DFT results

When rhombohedral YLuScAlO₆ [R3, rhombohedral] (on the lattice of LuInScAlO6) is calculated with r2SCAN meta-GGA, the ⟨d_NN⟩ is 1.989 Å and the ⟨d_NN⟩ (Y site, 6-fold coordination) is 2.238 Å.
We ran DFT (PBEsol) on hexagonal HgCdS₂ [P6₃mc, hexagonal] (+1.5% shear strain between [0001] and [11-20]) and found that its ⟨d_NN⟩ is 2.534 Å, its shortest S–X distance (X in the first shell) is 2.528 Å and its first-shell S bond distance (max.) is 2.549 Å.
We ran rev-vdW-DF2 on trigonal Ca₃SnI₈ [P3m1, trigonal] (+1% biaxial strain in the (0001) plane, other dimensions held) and found that its ⟨d_NN⟩ is 3.160 Å, its shortest I–X distance (X in the first shell) is 3.143 Å and its first-shell I bond distance (max.) is 3.208 Å.
We ran DFT (PBE) on beta-dimolybdenum nitride (+2% biaxial strain in the (110) plane, other dimensions held) and found that its ⟨d_NN⟩ is 2.112 Å, its shortest Mo–X distance (X in the first shell) is 2.112 Å and its first-shell Mo bond distance (max.) is 2.149 Å.
When trigonal lanthanum lutetium oxide (LaLuO₃) [P3m1, trigonal] is calculated with DFT (PBE) (remark: doubtful), the ⟨d_NN⟩ is 2.279 Å and the shortest Lu–X distance (X in the first shell) is 2.143 Å.
When tetragonal TaVS₅ [I4mm, tetragonal] (on the lattice of TaNbS5) is calculated with DFT (PBE), the ⟨d_NN⟩ is 2.306 Å and the ⟨d_NN⟩ (V site, 5-fold coordination) is 2.317 Å.
We ran DFT (PBEsol) on cubic BYNO (Ba₂YNbO₆) [Fm3̄m, cubic] (-4.5% uniaxial strain along [111], other dimensions held) and found that its ⟨d_NN⟩ is 2.163 Å, its shortest O–X distance (X in the first shell) is 1.966 Å and its first-shell O bond distance (max.) is 2.177 Å.
When orthorhombic SnGeS₂ [Pmn2₁, orthorhombic] (+3% shear strain between [001] and [010]) is calculated with rev-vdW-DF2, the ⟨d_NN⟩ is 2.555 Å, the shortest Sn–X distance (X in the first shell) is 2.656 Å and the first-shell Sn bond distance (max.) is 2.669 Å.
When rhombohedral Tl₃SbTe₃ [R3m, rhombohedral] (+6.75% shear strain between [0001] and [11-20]) is calculated with DFT (PBEsol), the ⟨d_NN⟩ is 3.003 Å.
We ran DFT (PBE) on orthorhombic MgCd₂Zn₃O₆ [C222, orthorhombic] (+4.5% shear strain between [100] and [010]) and found that its ⟨d_NN⟩ is 2.038 Å, its shortest Mg–X distance (X in the first shell) is 1.993 Å and its first-shell Mg bond distance (max.) is 1.999 Å.
We ran r2SCAN meta-GGA on orthorhombic TiV₂NbO₈ [Cmmm, orthorhombic] (+2.4% biaxial strain in the (100) plane, other dimensions held) and found that its ⟨d_NN⟩ is 1.976 Å, its shortest Ti–X distance (X in the first shell) is 1.966 Å and its first-shell Ti bond distance (max.) is 1.991 Å.
We ran DFT (PBE) on Cs2ZrWCl6 [P-3m1] (on the lattice of Cs2TiWCl6) and found that its ⟨d_NN⟩ is 2.746 Å and its ⟨d_NN⟩ (Zr site, 8-fold coordination) is 2.629 Å.
When Zr2Al3C4 [P63/mmc] (+1.5% shear strain between [0001] and [11-20]) is calculated with r2SCAN meta-GGA, the ⟨d_NN⟩ is 2.103 Å, the shortest Al–X distance (X in the first shell) is 1.933 Å and the first-shell Al bond distance (max.) is 2.056 Å.
We ran DFT (PBEsol) on rhombohedral Fe₂Ni₃ [R3̄m, rhombohedral] (+1.5% biaxial strain in the (0001) plane, other dimensions held) and found that its ⟨d_NN⟩ is 2.469 Å, its shortest Ni–X distance (X in the first shell) is 2.465 Å and its first-shell Ni bond distance (max.) is 2.504 Å.
We ran DFT (PBEsol) on a sheet of Ge4NBr4Cl and found that its ⟨d_NN⟩ is 2.253 Å, its vertical distance between the top and bottom atoms is 3.463 Å, its a is 5.905 Å, its b is 9.075 Å and its ⟨d_NN⟩ (Br site, 2-fold coordination) is 2.676 Å.
We ran DFT (PBE) on tetragonal HfZr₂SiO₈ [P4̄m2, tetragonal] (on the lattice of HfZr2TiO8) and found that its ⟨d_NN⟩ is 2.013 Å and its ⟨d_NN⟩ (Si site, 4-fold coordination) is 1.952 Å.
We ran PBE+D3(BJ) on tetragonal SnCdO₂ [P4mm, tetragonal] (on the lattice of SnZnO2) and found that its ⟨d_NN⟩ is 2.199 Å and its ⟨d_NN⟩ (Cd site, 4-fold coordination) is 2.244 Å.
We ran DFT (PBE) on hexagonal HfNbN₂ [P6̄m2, hexagonal] (+1.5% biaxial strain in the (0001) plane, other dimensions held) and found that its ⟨d_NN⟩ is 2.254 Å, its shortest Hf–X distance (X in the first shell) is 2.289 Å and its first-shell Hf bond distance (max.) is 2.289 Å.
When cubic WRuAgAl [F4̄3m, cubic] (on the lattice of TaRuAgAl) is calculated with DFT (PBE), the ⟨d_NN⟩ is 2.750 Å and the ⟨d_NN⟩ (W site, 8-fold coordination) is 2.750 Å.
When tetragonal Fe₃PtPd₄ [P4/mmm, tetragonal] (on the lattice of Fe3PtNi4) is calculated with DFT (PBEsol), the ⟨d_NN⟩ is 2.504 Å and the ⟨d_NN⟩ (Pd site, 12-fold coordination) is 2.527 Å.
We ran r2SCAN meta-GGA on orthorhombic Ge₃Si₅ [Cmm2, orthorhombic] (+1.6% uniaxial strain along [010], other dimensions held) and found that its ⟨d_NN⟩ is 2.386 Å, its shortest Si–X distance (X in the first shell) is 2.370 Å and its first-shell Si bond distance (max.) is 2.417 Å.
We ran DFT (PBE) on B2 CoFe (+2% biaxial strain in the (001) plane, other dimensions held) and found that its ⟨d_NN⟩ is 2.494 Å, its shortest Fe–X distance (X in the first shell) is 2.494 Å and its first-shell Fe bond distance (max.) is 2.494 Å.
We ran DFT (PBEsol) on a sheet of Re2Se3S (+0.75% biaxial strain in its plane) and found that its ⟨d_NN⟩ is 2.425 Å, its vertical distance between the top and bottom atoms is 3.586 Å, its shortest Se–X distance (X in the first shell) is 2.428 Å and its first-shell Se bond distance (max.) is 2.627 Å.
We ran DFT (PBEsol) on FeCo2 [C2/m] (+3% biaxial strain in the (001) plane, other dimensions held) and found that its ⟨d_NN⟩ is 2.450 Å, its shortest Fe–X distance (X in the first shell) is 2.474 Å and its first-shell Fe bond distance (max.) is 2.633 Å.
We ran DFT (PBE) on cubic YTiO₃ [Pm3̄m, cubic] (on the lattice of YAlO3) and found that its ⟨d_NN⟩ is 2.010 Å and its ⟨d_NN⟩ (Ti site, 6-fold coordination) is 1.856 Å.
When rhombohedral GaTaCGe [R3m, rhombohedral] (on the lattice of GaVCGe) is calculated with DFT (PBE), the ⟨d_NN⟩ is 2.096 Å and the ⟨d_NN⟩ (Ta site, 3-fold coordination) is 2.042 Å.
When hexagonal Hf₅Ga₃ [P6₃/mcm, hexagonal] (+2.4% biaxial strain in the (0001) plane, other dimensions held) is calculated with r2SCAN meta-GGA, the ⟨d_NN⟩ is 2.793 Å, the shortest Ga–X distance (X in the first shell) is 2.778 Å and the first-shell Ga bond distance (max.) is 3.350 Å.
When trigonal Ta₆CN₂ [P312, trigonal] (+1.6% biaxial strain in the (10-10) plane, other dimensions held) is calculated with r2SCAN meta-GGA, the ⟨d_NN⟩ is 2.181 Å, the shortest C–X distance (X in the first shell) is 2.184 Å and the first-shell C bond distance (max.) is 2.204 Å.
When alpha-rhodium sesquioxide (+1.5% biaxial strain in the (10-10) plane, other dimensions held) is calculated with DFT (PBE), the ⟨d_NN⟩ is 2.073 Å, the shortest O–X distance (X in the first shell) is 2.073 Å and the first-shell O bond distance (max.) is 2.106 Å.
When tetragonal KTi₂CP [P4mm, tetragonal] (-2.25% biaxial strain in the (110) plane, other dimensions held) is calculated with DFT (PBEsol), the ⟨d_NN⟩ is 2.280 Å, the shortest C–X distance (X in the first shell) is 2.062 Å and the first-shell C bond distance (max.) is 2.062 Å.
When orthorhombic NiCoN₂Cl₂ [Amm2, orthorhombic] (on the lattice of NiZnN2Cl2) is calculated with rev-vdW-DF2, the ⟨d_NN⟩ is 1.950 Å and the ⟨d_NN⟩ (Co site, 2-fold coordination) is 1.811 Å.
We ran DFT (PBEsol) on NaInO2 [R-3m] (on the lattice of AgInO2) and found that its ⟨d_NN⟩ is 2.087 Å and its ⟨d_NN⟩ (Na site, 2-fold coordination) is 2.055 Å.